Calculated properties

Compound; Case; Theory; Remark; Result
amorphous InGaZnO4 with a low mass density of 5.53 g cm⁻³; "Ga atom (bonded to 5 O; 3.92 Å from the defect) at an O vacancy holding two H (charge +2; as one H on metal and a hydroxyl; the missing O was bonded to 3 In and 1 Ga; nearest metals Ga at 1.9 Å, In at 2.3 Å, In at 2.4 Å, In at 2.6 Å and In at 3.5 Å)"; LAK on r2SCAN geometries; "such values missed their lab check; a learned potential made the glass; includes a lasting rearrangement of the glass"; ⁷¹Ga C_Q 14.8 MHz
non-crystalline Ga2O3; "Ga atom (bonded to 4 O; 3.98 Å from the defect) at an O vacancy (charge +2; the missing O was bonded to 3 Ga; nearest metals Ga at 2.0 Å, Ga at 2.1 Å, Ga at 2.7 Å, Ga at 3.0 Å and Ga at 3.0 Å)"; r²SCAN; "such values missed their lab check; a learned potential made the glass"; "⁷¹Ga C_Q -7.7 MHz; quadrupolar asymmetry parameter η_Q 0.69"
amorphous In-Ga-Zn oxide (In:Ga:Zn = 1:3:2); "Ga atom (with a share of the trapped electrons; neighbours O at 1.83, 1.88 and 1.95 Å; nearest metal Ga at 2.87 Å; 1.61 Å from the defect) at an O vacancy (charge 0; the missing O was bonded to 2 Ga and 1 Zn; nearest metals Ga at 1.6 Å, Ga at 1.7 Å, Zn at 1.8 Å, Ga at 3.7 Å and Zn at 3.9 Å)"; r²SCAN; "such values missed their lab check; a learned potential made the glass"; "⁷¹Ga C_Q 14.1 MHz; quadrupolar asymmetry parameter η_Q 0.76"